Computed values

Task: estimate the r²SCAN+rVV10 result for (Li, Ti)-codoped w-AlN with Li on 8.33% and Ti on 16.7% of cation sites (stress-free, one quasi-random Al36Ti8Li4N48 cell).
Answer: average AIM (Bader) charge of Al 2.50 e, average AIM (Bader) charge of Ti 2.04 e, average AIM (Bader) charge of Li 0.87 e and average AIM (Bader) charge of N -2.29 e

Q: What does r2SCAN give for interstitial C in TiSi2 (Cmcm) (remark: not checked against measurements)?
A: The ΔEf relative to the most stable C site (Ti-rich limit set by E_f = 0 for a native defect) is 1.02 eV, the ΔEf relative to the most stable C site (Si-rich limit set by E_f = 0 for a native defect) is 0.53 eV and the relative formation energy of C (most stable site = 0) at chemical potentials midway between the two limits is 0.41 eV.

Task: estimate the r²SCAN+rVV10 result for the reaction Ti-O + H2 → Ti-H + H-O of one molecule with one Ti-O bond in amorphous TiO2 (at one 1.92 Å bond picked as typical, with the attacked Ti bonded to 6 O, and the leaving O to 3 Ti at angles of 102° and 160° to the bond, with the molecule beside it, before it reacts) (remark: a learned potential made the glass).
Answer: partial charge of the attacked titanium from Bader analysis 2.32 e, atoms-in-molecules (AIM) net charge of the leaving oxygen -1.19 e, net atomic charge of the molecule's attacking H from Bader analysis 0.01 e and QTAIM charge of the transferred H atom 0.00 e

Q: What does scalar-relativistic MP2 give for the isolated neutral He–Pt diatomic system (lowest electronic state found, relative to the separate atoms) (remark: not checked against measurements)?
A: The V(r = 0.1 Å) is 9523.7 eV, the V(r = 0.125 Å) is 6490.4 eV, the V(r = 0.15 Å) is 4618.5 eV, the V(r = 0.2 Å) is 2551.5 eV, the V(r = 0.25 Å) is 1555.3 eV and the V(r = 0.3 Å) is 1020.3 eV.

Task: estimate the DD-r²SCAN result for As on C's site next to Mg on C's site in C (Fd-3m) (in its lowest form at each charge).
Answer: acceptor ionization energy (0/-1) 3.42 eV, linear pressure coefficient of ε(0/-1) − E_VBM 8 meV/GPa and pressure dependence of the (0/-1) level depth below EC, d(EC − ET)/dP -3 meV/GPa

Task: estimate the r²SCAN+rVV10 result for the reaction O-H* + AlCl3 → O-AlCl2* + HCl at a full inhibitor layer of (dimethylamino)trimethylsilane (bound by SiMe3(NMe2) + H* → SiC3H9* + C2H7N; 2.8 per nm²) on OH-terminated amorphous SiO2 (4.1 OH nm⁻²) (1.45 nm² cell) (remark: one patch of a glass that a learned potential made; the slab has a lower form).
Answer: atoms-in-molecules (AIM) charge of the reacting O atom at the transition state -1.65 e, atoms-in-molecules (AIM) charge of the reacting H atom at the transition state 0.41 e, atoms-in-molecules (AIM) charge of the reacting Al atom at the transition state 2.53 e and atoms-in-molecules (AIM) charge of the reacting Cl atom at the transition state -0.45 e

Task: estimate the r2SCAN result for an O atom (bonded to 1 Ga and 2 Zn; 3.16 Å from the defect) at an O vacancy holding one H (charge -1; as H on metal; the missing O was bonded to 4 Zn; nearest metals Zn at 1.8 Å, Zn at 1.8 Å, Zn at 2.2 Å, Zn at 2.7 Å and Zn at 3.3 Å) in amorphous Ga-Zn-O with Ga:Zn = 1:5 (remark: such values missed their lab check; a learned potential made the glass; metals trap two of the electrons, and in HSE06 such forms are almost never as stable as charge +1).
Answer: ¹⁷O quadrupolar coupling constant C_Q 5.03 MHz and asymmetry ηQ of the quadrupole coupling tensor 0.41

Task: estimate the rev-vdW-DF2 result for the reaction HCO* → CH* + O* on Rh(111) precovered with 4.0 CHC per nm² (1.01 nm² cell) (remark: the surface itself rearranges; counts from the reactant's rearranged layer).
Answer: C–O distance in the transition state, breaking bond 1.71 Å, rigid-slab imaginary frequency at the first-order saddle point, given as a positive number 489 cm-1, Bader charge on the adsorbate in the transition state (net) -0.76 e and ΔZPE‡ (forward) -0.06 eV